## gaseous Mo(NCMe)2, name: bis(acetonitrile)molybdenum
CCSD(T)//ωB97X-D3(BJ) results
remark: not checked against measurements; the ion may have a lower form
adiabatic electron affinity E$_{ea}$: 1.25 eV

## gaseous LaCl(NHtBu), name: (tert-butylamido)chlorolanthanum
ωB97M-V//ωB97X-D3(BJ) results
remark: not checked against measurements
adiabatic electron affinity EA_ad (anion undergoes rearrangement): 0.91 eV